First-principles data

compound; symmetry; system; method; remark; defect formation enthalpy ΔH_f [eV]
ordered BiSbSe0.5Te2.5; -; neutral Te on the Bi site (Te_Bi) (next to 1 Se and 5 Te) in a sheet, vs. pure elements, 20 atoms/cell; r²SCAN; doubtful: it includes the strain energy of another functional's geometry; 1.4
ordered Hf0.5Ti0.5GeO4; Immm, orthorhombic; neutral O vacancy (V_O) (next to 2 Ge and 1 Ti), vs. pure elements, 36 atoms/cell; GGA-PBEsol; doubtful: it includes the strain energy of another functional's geometry; 4.1
CeCo2Si2; I4/mmm, tetragonal; neutral Si vacancy (V_Si), vs. pure elements, 25 atoms/cell; RPBE; doubtful: it includes the strain energy of another functional's geometry; 2.9
HfZr2Se6; P-3m1, trigonal; neutral Zr vacancy (V_Zr), vs. pure elements, 36 atoms/cell; PBE+D3(BJ); -; 7.2
Ta6CN2; P312, trigonal; neutral interstitial N (N_i), vs. pure elements, 27 atoms/cell; PET-OMAD-S (machine-learned potential); -; -1.3
ordered Sn0.1Si0.9; Cm, monoclinic; neutral Si vacancy (V_Si) (site 7 of 9), 30-site supercell, μ_Si at the Si-rich limit; r2SCAN+rVV10; doubtful: a label or description may not fit the structure that was computed; 3.6
Sc3InGa2N6; Cm; neutral Sc vacancy (site 2 of 3), 24-atom cell, from the pure elements; MACE-MPA-0 (machine-learned potential); -; 6.5
ordered Hf0.25Zr0.25Ti0.5O2; P2, monoclinic; neutral Zr on the Ti site (Zr_Ti) (site 2 of 2), vs. pure elements, 24 atoms/cell; rSCAN; doubtful: it includes the strain energy of another functional's geometry; -1.3
Li4CaMgSi2; R3m, rhombohedral; neutral Li vacancy (V_Li) (next to 4 Li, 3 Mg and 3 Si), vs. pure elements, 32 atoms/cell; GGA-PBEsol; -; 0.5
PbSnSTe; R3m, rhombohedral; neutral Te vacancy (V_Te), vs. pure elements, 28 atoms/cell; GGA-PBEsol; doubtful; 1.5
ordered Ta0.5Nb0.5P; Imm2, orthorhombic; neutral P vacancy (V_P) (next to 4 Nb and 2 Ta), biaxially strained by -2% in the (001) plane (tetragonal {001}), cell of 36 atoms, relative to the elemental phases; GGA-PBEsol; doubtful: it includes the strain energy of another functional's geometry; 4.4
wurtzite AlAs; P63mc; neutral H interstitial, 36-atom cell, Al-rich; PET-OMat-S (machine-learned potential); -; 1.3
Ga5AlAs4Sb2; P1, triclinic; neutral Ga vacancy (V_Ga) (site 4 of 5), vs. pure elements, 24 atoms/cell; GGA-PBEsol; doubtful; 2.9
YSc2InN4; I-4m2, tetragonal; neutral Y on the Sc site (Y_Sc) (site 2 of 2), biaxially strained by +2.25% in the (001) plane, supercell of 32 atoms, pure-element chemical potentials; GGA-PBE; doubtful: it includes the strain energy of another functional's geometry; 0.6
Ge3As4; P31c; neutral Ge vacancy (site 2 of 2), 28-atom cell, Ge-rich; MACE-MPA-0 (machine-learned potential); -; 0.6
YScAlN3; P3m1; neutral N vacancy (next to 3 Al and 3 Y), 24-atom cell, from the pure elements; revPBE; doubtful: it includes the strain energy of another functional's geometry; 2.8
ordered Hf0.5Zr0.5SiO4; I-4m2, tetragonal; neutral Si vacancy (V_Si) (site 1 of 2), vs. pure elements, 36 atoms/cell; LDA; doubtful: it includes the strain energy of another functional's geometry; 16.0
Cu3Au-type Cu3Pt; -; neutral Cu vacancy (V_Cu), 32-site supercell, μ_Cu at the Cu-rich limit; SevenNet-0 (machine-learned potential); -; 1.0
WSiC2; R3m, rhombohedral; neutral C on the W site (C_W), vs. pure elements, 28 atoms/cell; GGA-PBEsol; -; 2.2
ordered Sn0.5Ge0.5O2; Cmmm, orthorhombic; neutral O vacancy (V_O) (next to 1 Ge and 2 Sn), vs. pure elements, 24 atoms/cell; SevenNet-l3i5 (machine-learned potential); -; 3.9
cassiterite (SnO2); -; neutral H interstitial defect (H_i), 24-site supercell, μ_O at the O-rich limit; rSCAN; doubtful: it includes the strain energy of another functional's geometry; 1.1
RuCuAl4; R-3m, rhombohedral; neutral H interstitial defect (H_i), vs. pure elements, 24 atoms/cell; GGA-PBEsol; -; -0.1
ordered WS0.5Se1.5; P-1, triclinic; neutral Se on the S site (Se_S), vs. pure elements, 24 atoms/cell; r2SCAN+D3(BJ); -; 0.5
phenacite-type Ge3N4; -; neutral N vacancy (V_N) (site 1 of 2), 42-site supercell, μ_Ge at the Ge-rich limit; GGA-PBEsol; doubtful: it includes the strain energy of another functional's geometry; 2.5